Ni2ZnIn in Fm-3m by GGA-PBEsol -> V/N 13 Å³ per atom
Sr2Y4Cu2Fe2O13 in #15 by r2SCAN+U -> V/N 13 Å³ per atom
Ti4Ru7As6 in Im-3m by r²SCAN -> V/N 15 Å³ per atom
TiMn in #221 by r²SCAN -> V/N 14 Å³ per atom
AlSiHSe in #164 by r2SCAN+rVV10 -> V/N 21 Å³ per atom
Sc3BN in R-3m by r²SCAN -> V/N 15 Å³ per atom
CdGaAsS in #31 by r²SCAN -> V/N 24 Å³ per atom
HfTaCP in #160 by r²SCAN -> V/N 14 Å³ per atom